Task: estimate the rev-vdW-DF2 result for a sheet of TiHf2S3Se3 (in-plane ε_xx = ε_yy = +3%).
Answer: ionization potential 6.08 eV

Q: What does hybrid DFT (HSE06) give for a sheet of SnZrSe4 (in-plane ε_xx = ε_yy = +0.75%)?
A: The ionization potential is 6.48 eV.

Task: estimate the hybrid DFT (HSE06) result for a sheet of SnSe2.
Answer: ionization potential 6.59 eV

Q: What does rev-vdW-DF2 give for a sheet of NaSbSeTe?
A: The ionization potential is 4.97 eV.

Q: What does rev-vdW-DF2 give for a sheet of MoSe2?
A: The ionization potential is 5.45 eV.

Task: estimate the DFT (r2SCAN) result for a sheet of ZrS2 (+1.5% biaxial strain in its plane).
Answer: ionization potential 6.89 eV

Q: What does HSE06@PBE give for a sheet of PbSnSeTe (remark: doubtful)?
A: The ionization potential is 4.34 eV.

Task: estimate the DFT (PBEsol) result for a sheet of InGaSe2 (+3.2% uniaxial strain along a shortest lattice vector, other dimensions held) (remark: doubtful).
Answer: ionization potential 5.82 eV

Q: What does LAK give for a sheet of HSnPSe3?
A: The ionization potential is 5.43 eV.

Task: estimate the PW91 result for a sheet of PtS2 (on the lattice of PtSe2).
Answer: ionization potential 6.28 eV

Task: estimate the RPBE result for a sheet of GeSb2Te4.
Answer: ionization potential 4.64 eV

Q: What does DFT (PBE) give for a sheet of PtSe2 (on the lattice of HfSe2)?
A: The ionization potential is 5.73 eV.

Task: estimate the LAK result for a sheet of VBr3.
Answer: ionization potential 6.27 eV

Q: What does HSE06@PBE give for a sheet of Pb2SSe (uniaxially strained in-plane by +1%, normal to a shortest lattice vector) (remark: doubtful)?
A: The ionization potential is 4.73 eV.

Task: estimate the DFT (PBE) result for a sheet of PbSe (+1.2% biaxial strain in its plane).
Answer: ionization potential 4.62 eV

Task: estimate the DFT (PBEsol) result for a sheet of CrPS4.
Answer: ionization potential 5.64 eV

Task: estimate the hybrid DFT (HSE06) result for a sheet of Pt3SSe5 (using the Sn3SSe5 cell parameters) (remark: doubtful).
Answer: ionization potential 6.33 eV

Task: estimate the DFT (r2SCAN) result for a sheet of Ga2SeS.
Answer: ionization potential 5.72 eV

Q: What does DFT (r2SCAN) give for a sheet of NiO8Cl2?
A: The ionization potential is 8.68 eV.

Task: estimate the DFT (PBEsol) result for a sheet of Ga6TeSe3S2 (remark: doubtful).
Answer: ionization potential 5.93 eV

Q: What does DFT (PBE) give for a sheet of WSeTe (remark: doubtful)?
A: The ionization potential is 4.55 eV.

Q: What does DFT (PBE) give for a sheet of Pt3SeS5 (in-plane ε_xx = ε_yy = +0.75%) (remark: doubtful)?
A: The ionization potential is 6.33 eV.

Task: estimate the DFT (PBEsol) result for a sheet of BP.
Answer: ionization potential 5.17 eV

Q: What does DFT (LDA) give for a sheet of InS (+0.5% biaxial strain in its plane)?
A: The ionization potential is 5.92 eV.

Q: What does hybrid DFT (HSE06) give for a sheet of SbInSe2Te (using the SbGaSe2Te cell parameters) (remark: doubtful)?
A: The ionization potential is 4.66 eV.

Q: What does HSE06@PBE give for a sheet of Sn2GeMgO4 (remark: doubtful)?
A: The ionization potential is 5.28 eV.

Q: What does DFT (r2SCAN) give for a sheet of TiZrP2Cl2 (in-plane ε_xx = ε_yy = +1%) (remark: doubtful)?
A: The ionization potential is 5.81 eV.

Q: What does rSCAN give for a sheet of TiSSe (using the SnSSe cell parameters) (remark: doubtful)?
A: The ionization potential is 6.04 eV.

Q: What does PBE+D3(BJ) give for a sheet of Bi2STe2 (remark: doubtful)?
A: The ionization potential is 6.08 eV.

Task: estimate the r2SCAN+rVV10 result for a sheet of In3SbSe6 (remark: doubtful).
Answer: ionization potential 5.93 eV

Task: estimate the DFT (PBEsol) result for a sheet of InCuP2Se6 (uniaxial ε = +1% along the shortest lattice translation).
Answer: ionization potential 5.03 eV

Q: What does PBE0@PBE give for a sheet of SiP?
A: The ionization potential is 6.42 eV.